formula	symmetry	system	functional	remark	result
Rb3K3Te2F2	Fmmm	-	HSE06	-	calculated band gap E_g 3.07 eV
AlInSc₂N₄	R3̄m, no. 166	+1.5% biaxial strain in the (0001) plane, other dimensions held	HSE06	-	calculated band gap E_g 2.55 eV
BiAu₆In₃Sb₂	P1, no. 1	-	mBEEF	doubtful: it includes the strain energy of another functional's geometry	ΔH_f -0.20 eV per atom
Ba2GaVO6	Fm-3m	-	AK13	-	average electron effective mass 2.22 m_0
Mg₂CdS₂Se	Cmc2₁, no. 36	-	r2SCAN	-	cell volume per atom 24.6 Å^3/atom
TiNi4Ga	Cmmm	-	SevenNet-0 (machine-learned potential)	-	ΔH_f -0.27 eV per atom
SnGe₅	Imm2, no. 44	+1.5% biaxial strain in the (010) plane	PET-MAD-S 1.6 (machine-learned potential)	-	energy relative to the unstrained structure 3.701 meV per atom; direction-averaged in-plane stress σ_ip (positive for tension) 1.613 GPa
LaNiAs	I41md	-	LDA	-	electronic DOS in a window of about ±0.2 eV centered on the Fermi energy 0.536 states/eV per atom
Hf2SnSe6	P-3m1	+1.5% biaxial strain in the (0001) plane, other dimensions held	N12-SX	-	calculated band gap E_g 1.30 eV
ZnRu₆Si	P4/mmm, no. 123	on the lattice of Fe6ZnSi	HSE06	without LO-TO splitting	highest optical phonon frequency at Γ 327 cm⁻¹
BaP₃	C2/m, no. 12	-	PBEsol	-	calculated band gap E_g 0.37 eV
MgO₂	Pa3̄, no. 205	-1% biaxial strain in the (001) plane	optB88-vdW	-	energy relative to the unstrained structure 1.049 meV per atom; direction-averaged in-plane stress σ_ip (positive for tension) -2.812 GPa